| crystal | space group | lab value | method | result |
|---|---|---|---|---|
| CaF2-type cobalt disilicide | - | Young's modulus 160 GPa, C11 225 GPa (single crystal, 298 K, ultrasonic), C12 138 GPa (single crystal, 298 K, ultrasonic) | DFT-PBEsol | density of states at the Fermi level 0.339 states/eV per atom; average electron speed at the Fermi level 7.606 10⁵ m/s; shear modulus (VRH average) 73.15 GPa; E$_{Hill}$ 195.0 GPa; elastic stiffness coefficient c$_{11}$ 262.0 GPa; elastic stiffness coefficient c$_{12}$ 160.8 GPa |
| vanadium monoboride | Fm$\bar{3}$m, #225 | - | DFT-r2SCAN | density of states at the Fermi level 0.228 states/eV per atom; average electron speed at the Fermi level 4.267 10⁵ m/s |